- NiRu(110) slab in P4/mmm, 10.9 Å thick film: DFT (PBEsol) surface energy γ 2.9 J/m2
- CdSnSSe in R3m, two-dimensional structure, 2-layer stack: DFT-LDA (remark: doubtful) valence band maximum below the vacuum level 5.3 eV
- gray tin (Sn), (111) surface, 7.5-Å-thick slab passivated with hydrogen: revPBE+D3(BJ) valence band maximum below the vacuum level 4.6 eV
- GaF3 in R-3c: DFT (PBEsol) formation enthalpy -2.6 eV per atom; vs lab value: formation enthalpy = -1164 kJ/mol
- Pt4SeS7 in P3m1, two-dimensional structure, 1 monolayer: PET-OMat-S+D3(BJ) (machine-learned potential) cleavage energy E_cl 0.6 J/m2
- trigonal Te(0001) slab, 11.9 Å thick film: DFT-LDA electron affinity χ 5.1 eV; vs lab value: Te (P3121): electron affinity = 4.44 eV (298 K)
- isoferroplatinum (FePt3), (111) surface, 8.9 Å thick film: vdW-DF-cx (remark: not the ground state) spin polarization near the Fermi level -22.57 %, largest atomic spin magnetic moment 3.209 Bohr magnetons
- AlGa2PAs2 in P3m1, point defect Sn_As (next to 4 Ga), on 1 of 8 sublattice sites: DFT (PBEsol) (remark: doubtful: it includes the strain energy of another functional's geometry) substitution energy 1.6 eV
- SiGe(100) slab in Pmma, 9.9-Å-thick slab passivated with hydrogen: DFT (r2SCAN) theoretical smallest valence-to-conduction band gap at the same k-point 1.391 eV
- InBiPBr, S substituting for Br in a sheet, under +2% of biaxial strain in its plane, 25% S: DFT (PBEsol) (remark: doubtful) work function φ 5.3 eV
- MoWC2 in P-3m1, point defect S_C, on 1 of 18 sublattice sites: DFT-LDA density of states N(E) averaged over approximately E_F ± 0.4 eV 0.275 states/eV per atom
- TiNbC2 in R-3m, (10-10) surface, 4.5 Å film: DFT-LDA density of states N(E) averaged over approximately E_F ± 0.2 eV 0.724 states/eV per atom
- Y3Au2 in P4/mbm, (100) surface, 12.1 Å film: DFT-LDA (remark: doubtful: it includes the strain energy of another functional's geometry) surface energy γ 1.4 J/m2
- sinoite (Si2N2O), (010) surface, 11.1 Å thick film: DFT (PBE) surface energy γ 2.0 J/m2
- 2H-SiC in P63mc, (11-20) surface, 9.2 Å film, hydrogen-capped: HSE06@PBE theoretical bandgap 3.8 eV; vs lab value: bulk SiC (2H, P63mc): band gap = 3.2 eV
- ZnSiAs2 in R3m, Ag substituting for Zn, 1 in 7: revPBE density of states N(E) averaged over approximately E_F ± 0.4 eV 0.219 states/eV per atom
- löllingite (FeAs2), (100) surface, 7.9 Å thick film: rev-vdW-DF2 (remark: doubtful) work function φ 4.9 eV
- ZnMg3O4 in Pm-3m: PET-OMat-S (machine-learned potential) Debye temperature Θ_D from the average sound velocity 752.9 K
- MgCdSTe(11-20) slab in P3m1, 4.3 Å thick film: HSE06@PBE electron affinity χ 3.1 eV
- CoZn2Cd2MgO6 in Cm: DFT (PBE) volume 14 Å3/atom
- InSb(110) slab, 9.3 Å thick film: DFT (PBE) mean distance to the closest neighbouring atom 2.858 Å, slab thickness between the outermost nuclei 7.665 Å, shortest interatomic contact 2.846 Å
- Mo2GaC MAX phase in P63/mmc, W substituting for Mo, 6.25% W: DFT (r2SCAN) density of states N(E) averaged over approximately E_F ± 0.4 eV 0.550 states/eV per atom
- beta-MoSi2: hybrid DFT (HSE06) theoretical smallest valence-to-conduction band gap at the same k-point 1.104 eV
- LiAu3 in Pm-3m, point defect Pd_Li, 12.5% Pd substitution: DFT-LDA (remark: doubtful) density of states N(E) averaged over approximately E_F ± 0.4 eV 0.282 states/eV per atom